Simulation summary

compound & symmetry & system & method & remark & result \\
\hline
MgCdSn4O6 & Pm & -2% biaxial strain in the (001) plane & MACE-MPA-0+D3(BJ) (machine-learned potential) & - & strain energy 0.763 meV/atom; mean in-plane stress (negative in compression) 0.012 GPa \\
monoclinic ScOF & P21/c & -1% biaxial strain in the (001) plane & r2SCAN meta-GGA & - & strain energy 2.613 meV/atom; mean in-plane stress (negative in compression) -3.212 GPa \\
BaCu₂SnGe & I4mm & ε_biax = -1.2% in the (001) plane & MACE-MPA-0 (machine-learned potential) & - & strain energy 1.508 meV/atom; mean in-plane stress (negative in compression) -0.881 GPa \\
Ti₃Au₅ & P4/mmm & +1.5% shear deformation between [001] and [100] & PET-OMat-S (machine-learned potential) & - & strain energy 0.749 meV/atom; σ_shear 0.929 GPa \\
Zr₄Au₄AlGa₃ & P-43m & uniaxial [001] strain of +3% & r2SCAN+SOC & - & strain energy 6.323 meV/atom; stress along the uniaxial loading direction (positive for tension) 3.272 GPa \\
La₂Zr₂O₇ & C2/m & ε_biax = +3% in the (001) plane, all other strains zero & SevenNet-l3i5 (machine-learned potential) & - & strain energy 24.42 meV/atom; mean in-plane stress (negative in compression) 6.538 GPa \\
Ga₆PAs₅ & Cm & ε_biax = -3% in the (010) plane, all other strains zero & PET-OMat-S (machine-learned potential) & - & strain energy 21.08 meV/atom; mean in-plane stress (negative in compression) -5.161 GPa \\
HfTi₂Te₆ & P-31m & ε_biax = -1.2% in the (0001) plane & rev-vdW-DF2 & - & strain energy 2.347 meV/atom; mean in-plane stress (negative in compression) -1.060 GPa \\
WPd₃Cu₂ & P4/mmm & ε_biax = -2% in the (001) plane & r2SCAN meta-GGA & doubtful & strain energy 7.396 meV/atom \\
Ta₃W₂Mo₃ & Pmmm & ε_biax = -1% in the (001) plane & MACE-MPA-0 (machine-learned potential) & - & strain energy 5.897 meV/atom; mean in-plane stress (negative in compression) -5.762 GPa \\
Ti₃TaAl₂N₂ & P-3m1 & uniaxial [11-20] strain of -1.5% & PET-MAD-S 1.6 (machine-learned potential) & - & strain energy 2.431 meV/atom; stress along the uniaxial loading direction (positive for tension) -3.821 GPa \\
NaRuBiSbO₆ & R3 & ε_biax = +2.4% in the (0001) plane & CHGNet 0.3.0 (machine-learned potential) & - & strain energy 6.956 meV/atom; mean in-plane stress (negative in compression) 3.458 GPa \\
In₃N₂Sb & P31m & uniaxial [0001] strain of +1% & PET-OMAD-S (machine-learned potential) & - & strain energy 0.935 meV/atom; stress along the uniaxial loading direction (positive for tension) 1.416 GPa \\
AlB₅N₆ & P3m1 & ε_biax = -1.2% in the (10-10) plane & r2SCAN meta-GGA & - & strain energy 5.796 meV/atom; mean in-plane stress (negative in compression) -11.36 GPa \\
NiAs-type MoN & P63/mmc & +3.6% shear strain between [11-20] and [1-100] & PET-MAD-S 1.6 (machine-learned potential) & - & strain energy 4.698 meV/atom; σ_shear 4.294 GPa \\
PtMn & P4/mmm & +0.75% uniaxial strain along [100] & DFT (PBEsol) & - & strain energy 0.597 meV/atom; stress along the uniaxial loading direction (positive for tension) 1.898 GPa \\